Simulation summary

Calculations on the neutral tin vacancy (VSn) in Ag6ZnSn (space group Pmm2, #25) (32 atoms/cell) with DFT-PBEsol yield a mean outward displacement of first-shell atoms from the defect site of -0.056 Å and a maximum host-atom displacement Δr_max of 0.071 Å.
Experimentally, PbSe (Fm-3m) has an electron affinity of 4.2 eV. With hybrid DFT (HSE06), we obtain for the (001) facet of rock salt lead(II) selenide (film 9.3 angstroms in thickness) an electron affinity (EA) of 3.5 eV.